Simulation summary

With OFR2, we obtain for NbS2 (P63/mmc) (-2% uniaxial strain along [11-20]) a density of states N(E) averaged over approximately E$_{F}$ ± 0.4 eV of 0.582 states/eV per atom.
With AM05, we obtain for hexagonal ScV$_{2}$B$_{6}$ (P6/mmm, hexagonal) (P6/mmm order with 50% unlike pairs) a density of states N(E) averaged over approximately E$_{F}$ ± 0.4 eV of 0.300 states/eV per atom.
Calculations on orthorhombic In$_{5}$MnPt$_{6}$ (Immm, orthorhombic) with r2SCAN meta-GGA yield a density of states N(E) averaged over approximately E$_{F}$ ± 0.4 eV of 0.361 states/eV per atom, a spin polarisation near the Fermi level of -3.43 % and a maximum spin magnetic moment on a single atom of 4.275 μB.
With HSE12, we obtain for trigonal Co$_{6}$PtGe$_{4}$ (P3m1, trigonal) a density of states N(E) averaged over approximately E$_{F}$ ± 0.4 eV of 0.272 states/eV per atom, a spin polarisation near the Fermi level of -12.59 % and a maximum spin magnetic moment on a single atom of 2.128 μB.
With r2SCAN+D3(BJ), we obtain for Ti2AsPSe8 (C2/m) a density of states N(E) averaged over approximately E$_{F}$ ± 0.4 eV of 0.356 states/eV per atom.
Calculations on Ru4AgPt3Al8 (I4/mmm) with r2SCAN-L yield a density of states N(E) averaged over approximately E$_{F}$ ± 0.4 eV of 0.309 states/eV per atom.
With rVV10, we obtain for La4Bi3Te (Pmmm) a density of states N(E) averaged over approximately E$_{F}$ ± 0.4 eV of 0.391 states/eV per atom.
With TM, we obtain for hexagonal GaB$_{2}$As$_{3}$ (P6$_{3}$mc, hexagonal) a density of states N(E) averaged over approximately E$_{F}$ ± 0.4 eV of 0.084 states/eV per atom.
With TM, we obtain for orthorhombic Ir$_{3}$Fe$_{3}$Pd (Cmcm, orthorhombic) a density of states N(E) averaged over approximately E$_{F}$ ± 0.4 eV of 1.012 states/eV per atom and a maximum spin magnetic moment on a single atom of 2.793 μB.
Calculations on AlZnAg<sub>2</sub>Te<sub>4</sub> (C2) with HSE06 hybrid DFT yield a density of states N(E) averaged over approximately E$_{F}$ ± 0.4 eV of 0.478 states/eV per atom.
With GGA-PBEsol, we obtain for cubic CuVO$_{3}$ (Im$\bar{3}$, cubic) a density of states N(E) averaged over approximately E$_{F}$ ± 0.4 eV of 0.552 states/eV per atom.
Calculations on trigonal Cd$_{3}$SeTe$_{2}$ (P$\bar{3}$m1, trigonal) with r2SCAN-L yield a density of states N(E) averaged over approximately E$_{F}$ ± 0.4 eV of 0.311 states/eV per atom.